DFT results

Q: What does r2SCAN meta-GGA give for Yb2CoH5 [I4mm]?
A: The V/N is 10.2 Å³ per atom.

Q: What does r²SCAN+U give for K4CuSi2O7 [P-1, no. 2]?
A: The V/N is 16.7 Å³ per atom.

Task: estimate the r²SCAN+rVV10 result for WMo3Se2S6 [P-6m2, no. 187].
Answer: V/N 18.7 Å³ per atom

Task: estimate the r2SCAN meta-GGA result for Ti2Ta4W3 [P-3m1].
Answer: V/N 16.9 Å³ per atom